Computed values

| formula | case | functional | remark | ΔE_sol (host + rock-salt SrO → doped host + monoclinic ZrO2) [eV per Sr] |
|---|---|---|---|---|
| freestanding (111)-oriented ZrO2 thin film 6 cation layers thick, cut from the ferroelectric orthorhombic Pca2_1 phase | polar axis c, with 1 × (OH⁻ added on the positive face and H⁺ added on the negative face), doped with 1 Sr for Zr and 1 O vacancy per 46 Å² cell, dopants in the outermost cation layer at the polarization's negative face | LDA on r2SCAN+rVV10 geometries | not checked against measurements; includes a lasting rearrangement of the host | -1.387 |